First-principles data

the YPb3(111) surface in Pm-3m, No. 221 (t_film = 17.0 Å) was studied in DFT (PBE), where its E_surf equals 0.42 J m⁻².
The (11-20) surface of KCaCO3F in P-6m2 (10.3 Å film) was studied in DFT (PBE), where its E_surf equals 0.41 J m⁻².